Computed values

At the r2SCAN level, TaV5C6 [C2/m] shows a volume per atom of 9.3 A^3/atom.
At the MACE-MPA-0 (machine-learned potential) level, Re4FeSi3 [I4/mcm, tetragonal] shows a volume per atom of 13.0 A^3/atom.
At the r2SCAN level, a P_S center in In2S2Te [I4_1md, tetragonal] (substituted fraction x = 1/12) shows a cell parameter a of 7.612 Å, a c lattice constant of 11.17 Å, a mean dopant–neighbour distance over the 3 closest atoms of 2.528 Å and a per-atom volume change ΔV/V0 of 0.418 %.
At the optPBE-vdW level, the (100) surface plane of ScRhCoSi2 [I-4m2, tetragonal] (7.7 Å slab) shows a vacuum work function of 4.58 eV.